Computed values

r²SCAN predicts that monoclinic Al2Ga2GeO8 in C2/m has a reciprocal of the direction-averaged inverse hole effective mass of 3.690 m_0, an ω_max(Γ) of the simulation cell of 887.9 cm⁻¹ and a formation energy referenced to the C2/m phases of Ga4GeO8 and Al4GeO8 of 10.78 meV per atom.
r²SCAN+D3(BJ) gives orthorhombic MgCd4TeS4 in Imm2 a reciprocal of the direction-averaged inverse hole effective mass of 0.468 m_0.
r²SCAN+D3(BJ)-ATM predicts that monoclinic LiVSe3 in Cm has a reciprocal of the direction-averaged inverse hole effective mass of 1.252 m_0.
mBEEF predicts that rhombohedral MgCdSi2S6 in R3 has a reciprocal of the direction-averaged inverse hole effective mass of 0.735 m_0 and a formation energy referenced to the R-3 phases of MgSiS3 and CdSiS3 of 6.539 meV per atom.
r²SCAN predicts that triclinic In2GaAlSb3As in P1 has a reciprocal of the direction-averaged inverse hole effective mass of 0.084 m_0, an ω_max(Γ) of the simulation cell of 326.6 cm⁻¹ and a formation energy referenced to the I-4 phases of In2GaAlAs4 and In2GaAlSb4 of 13.42 meV per atom.
TM gives trigonal SrHfP2O8 in P-3m1 a reciprocal of the direction-averaged inverse hole effective mass of 2.257 m_0.
HSE06 gives orthorhombic K2PdSe2 in Cmc2_1 (remark: doubtful) a reciprocal of the direction-averaged inverse hole effective mass of 1.923 m_0.
r²SCAN+D4 predicts that hexagonal Cs3AgO in P6_3/mmc (remark: doubtful) has a reciprocal of the direction-averaged inverse hole effective mass of 2.357 m_0.
WC gives trigonal HfHgS2 in P3m1 (remark: doubtful: the gap is so narrow that the bands may be inverted) a reciprocal of the direction-averaged inverse hole effective mass of 0.712 m_0.
PBEsol predicts that triclinic LiAgIn2Se3S in P1 has a reciprocal of the direction-averaged inverse hole effective mass of 0.327 m_0, a shear modulus (VRH average) of 14.30 GPa, a VRH Young's modulus of 38.58 GPa, an ω_max(Γ) of the simulation cell of 366.7 cm⁻¹, a formation energy referenced to the I-4 phases of LiAgIn2S4 and LiAgIn2Se4 of 1.097 meV per atom and a Poisson's ratio ν_H in the Hill approximation of 0.349.
TM predicts that As2Sb2S3Se3 in R3m has a reciprocal of the direction-averaged inverse hole effective mass of 0.638 m_0.
r²SCAN+rVV10 gives CaGa2S3Se in P1 a reciprocal of the direction-averaged inverse hole effective mass of 1.227 m_0.
r²SCAN gives tetragonal Fr2PI4Br in I4mm a reciprocal of the direction-averaged inverse hole effective mass of 1.419 m_0, an ω_max(Γ) of the simulation cell of 359.4 cm⁻¹ and a formation energy referenced to the I4mm phases of Fr2PBr5 and Fr2PI5 of 2.055 meV per atom.
r²SCAN+SOC gives InAl4P5 in R3m a reciprocal of the direction-averaged inverse hole effective mass of 0.432 m_0.
r²SCAN predicts that K2ScSbS4 in P2/m has a reciprocal of the direction-averaged inverse hole effective mass of 0.631 m_0 and an ω_max(Γ) of the simulation cell of 292.4 cm⁻¹.
WC gives ZnHfN2 in I-42d (remark: doubtful) a reciprocal of the direction-averaged inverse hole effective mass of 1.374 m_0.
r²SCAN gives trigonal ordered In0.375Ga0.625P in P3m1 a reciprocal of the direction-averaged inverse hole effective mass of 0.309 m_0.
LDA predicts that trigonal Mg2PbS3 in P-3m1 has a reciprocal of the direction-averaged inverse hole effective mass of 0.400 m_0.
TASK gives tetragonal CsLiS in P4/nmm (remark: doubtful) a reciprocal of the direction-averaged inverse hole effective mass of 1.476 m_0.
r²SCAN gives tetragonal Pb2TiSnO6 in P4mm a reciprocal of the direction-averaged inverse hole effective mass of 0.693 m_0.
r²SCAN predicts that rhombohedral Mg2Zn2Se3Te in R3m has a reciprocal of the direction-averaged inverse hole effective mass of 0.340 m_0.
PBEsol gives monoclinic MgPb2SnS4 in C2/m (remark: doubtful: the gap is so narrow that the bands may be inverted) a reciprocal of the direction-averaged inverse hole effective mass of 0.257 m_0.
r²SCAN predicts that trigonal MgCd3Hg2Te6 in P3m1 has a reciprocal of the direction-averaged inverse hole effective mass of 0.154 m_0.
PBEsol gives monoclinic Cs2Rb2TlBr5 in C2 (remark: doubtful) a reciprocal of the direction-averaged inverse hole effective mass of 1.367 m_0.